A freestanding sheet of calcium thallium bromide CaTlBr₃ was studied in hybrid DFT (HSE06), where its calculated widest gap near the Fermi level equals 4.810 eV and its calculated gap between filled and empty levels equals 4.810 eV.

Within M11, a neutral missing Te atom (site 3 of 6) in triclinic InBiSb₂Te₆ in P1, #1 (30-atom host supercell) (remark: doubtful) is found to have a calculated widest gap near the Fermi level of 3.680 eV and a calculated gap between filled and empty levels of 3.680 eV.

Ge substituting for N in rhombohedral barium gold nitride Ba₂AuN in R-3m, #166 (substitution level 1/13) was studied in HSE06+SOC (remark: doubtful), where its calculated widest gap near the Fermi level equals 0.658 eV and its calculated gap between filled and empty levels equals 0.658 eV.

Within HSEsol, Bi substituting for Sb in tetragonal SnGa₄Sb₂Se in I-42m, #121 (substitution level 1/10) is found to have a calculated widest gap near the Fermi level of 0.713 eV and a calculated gap between filled and empty levels of 0.713 eV.

Sc substituting for W in tetragonal tungsten oxide WO₃ in P-42₁m, #113 (substitution level 1/8) was studied in DD-PBE0 (remark: doubtful), where its calculated widest gap near the Fermi level equals 1.451 eV. In the lab, undoped WO3 (P21/c) shows a band gap of 2.8 eV (approximate).

Within HISS, La substituting for Y in monoclinic yttrium scandium aluminum oxide Y₂ScAlO₆ in P2₁/c, #14 (substitution level 1/8) is found to have a calculated widest gap near the Fermi level of 7.250 eV and a calculated gap between filled and empty levels of 7.250 eV.

Within GW (G₀W₀@r2SCAN), trigonal scandium aluminum nitride ScAl₂N₃ in P3m1, #156 is found to have a calculated widest gap near the Fermi level of 4.495 eV and a calculated gap between filled and empty levels of 4.495 eV.

Se substituting for S (site 1 of 2) in monoclinic gold silver sulfide AuAgS₄ in P2/c, #13 (substitution level 1/16) was studied in MVS, where its calculated widest gap near the Fermi level equals 0.573 eV and its calculated gap between filled and empty levels equals 0.573 eV.